First-principles data

## In$_2$Al$_2$SSe$_3$ (Cm, No. 8)
DD-RSH-CAM results
theoretical band-gap energy: 2.46 eV

## MgSrF$_2$ (R$\bar{3}$m, No. 166)
r2SCAN+rVV10 results
formation energy per atom: -2.46 eV atom⁻¹

## In$_4$NAs$_3$ (Pmm2, No. 25), on the lattice of In4NP3
DFT-PBEsol results
DOS within ~0.2 eV of E$_F$: 0.048 states/eV per atom

## MnAl$_4$ (Im$\bar{3}$m, No. 229)
PET-OMat-S (machine-learned potential) results
highest Γ-point phonon frequency of the simulation cell: 412.5 cm^-1

## Be$_2$CdSe$_2$Te (Cmc2$_1$, No. 36)
PET-MAD-S 1.6 (machine-learned potential) results
remark: without LO-TO splitting
highest optical phonon frequency at Γ: 509 cm^-1

## c-Zr3N4 (I-43d)
DFT-r2SCAN results
minimum optical phonon frequency ω$_{min}$ at the Γ point (imaginary modes negative): 126.6 cm^-1

## MoW5Co2 (P-4m2)
SevenNet-0 (machine-learned potential) results
bulk elastic modulus: 339 GPa

## MgInF$_6$ (Fm$\bar{3}$m, No. 225)
DFT-PBEsol results
bulk elastic modulus: 68 GPa

## SrPbAlTaO6 (F-43m)
DFT-r2SCAN results
remark: doubtful: the cell and its end members may not have kept one structure
ΔH$_{mix}$ relative to Sr$_2$AlTaO$_6$ (Fm$\bar{3}$m) and Pb$_2$AlTaO$_6$ (Fm$\bar{3}$m): -0.366 meV atom⁻¹

## GeGaSbSe (P3m1, No. 156)
SevenNet-0+D3(BJ) (machine-learned potential) results
cell volume per atom: 26.0 A^3/atom

## TaIrAl (P$\bar{6}$2m, No. 189)
DFT (LDA) results
remark: doubtful: it includes the strain energy of another functional's geometry
formation energy per atom: -0.63 eV atom⁻¹

## CdHgSe2 (P-4m2)
DFT-HSE06 results
theoretical band-gap energy: 0.66 eV

## LiGaTe$_2$ (I4/mcm, No. 140)
DFT-r2SCAN results
cell volume per atom: 27.3 A^3/atom

## ScRhCuAu (Pmmm, No. 47)
DFT-PBEsol results
cell volume per atom: 14.9 A^3/atom

## CsLiCdTeSe (C222$_1$, No. 20)
DFT-PBEsol results
bulk elastic modulus: 22 GPa

## MnSc$_2$S$_2$Se$_2$ (P1, No. 1)
M08-HX results
magnetic moment: 0.71 μB/atom